Calculated properties

r²SCAN run on Zn4SSe3 [Cm], -1% biaxial strain in the (001) plane finished: distance from S to its farthest first-shell neighbor = 2.361 Å, strain along the (001) plane normal = 0.981 %
HSE06+D3 run on sulfur(IV) oxide [Aea2], 2 GPa finished: distance from S to its farthest first-shell neighbor = 1.423 Å, ΔV/V = -15.59 %
r²SCAN run on ScBi2SbS6 [P1], ε_[001] = +2.4%, uniaxial finished: distance from S to its farthest first-shell neighbor = 3.345 Å, mean ε_trans = -0.636 %
r²SCAN run on Cd2Zn3S2Se3 [Imm2] finished: distance from S to its farthest first-shell neighbor = 2.538 Å
HSE run on CsMgAgS2 [Cmme], -1.5% biaxial strain in the (010) plane finished: distance from S to its farthest first-shell neighbor = 2.465 Å, strain along the (010) plane normal = 0.898 %
r²SCAN run on ordered Hg0.5Zn0.5S0.5Te0.5 [I212121] finished: distance from S to its farthest first-shell neighbor = 2.612 Å
r²SCAN+D3(BJ) run on N2S3O2 [C2/c], 6 GPa finished: distance from S to its farthest first-shell neighbor = 1.625 Å, ΔV/V = -20.24 %
r²SCAN run on enargite-type copper(I) tetrathiophosphate, biaxial ε_∥ = +0.8%, (001) plane finished: distance from S to its farthest first-shell neighbor = 2.340 Å, strain along the (001) plane normal = -0.445 %
HSE06+D3 run on ordered In1.5Al0.5S3 [Cm], 4 GPa finished: distance from S to its farthest first-shell neighbor = 2.849 Å, ΔV/V = -9.125 %
r²SCAN run on indium sulphide [Imm2] finished: distance from S to its farthest first-shell neighbor = 2.516 Å
r²SCAN run on KSbS2 [C2/c], ε_[010] = -0.75%, uniaxial finished: distance from S to its farthest first-shell neighbor = 2.773 Å, mean ε_trans = 0.166 %
r²SCAN run on LuScIn4S8 [C2/m], -1% biaxial strain in the (010) plane finished: distance from S to its farthest first-shell neighbor = 2.677 Å, strain along the (010) plane normal = 1.166 %